Simulation summary

harmonic transition-state theory on RPBE//rev-vdW-DF2 run on reaction Ni(acac)2* → Ni(CH3C(O)CC(CH3)O)(acac)* + H* on Al/Ni-terminated NiAl(110) precovered with 1.8 CH3CH(CH2)CH3 per nm², 1.64 nm² cell, acac: acetylacetonate (remark: any barrier to entering the layer is left out; may be too fast, as any rise to the separated fragments isn't counted) finished: common logarithm of the reaction probability per surface collision from the gas phase at 300 °C, layer blocking not included = -29.6